| formula | case | theory | remark | O 1s binding energy (referenced to the vacuum level of the adsorbate-free surface, calibrated to one measured line) [eV] | XPS chemical shift of O 1s from the substrate component [eV] |
|---|---|---|---|---|---|
| amorphous SiO2 with 4.1 OH per nm² | surface O atom (bonded to Si, and to W of the adsorbate; 0.4 Å below the adsorbate-free surface's top heavy atom; one of 3 alike) beside the adsorbed product of the step O-H* + (O)2WF4* → (O)3WF3* + HF (earlier: WF6 binds at O-H and loses F as HF, then the grafted group loses F as HF to another O-H), coverage 0.69 per nm² | HSE06 ΔSCF on r2SCAN+rVV10 geometries | its lab check passed, but had no case like this; one small patch, and a learned potential made the glass; the surface is metastable, as it has a lower form; the product may have lower forms | 537.85 | -0.32 |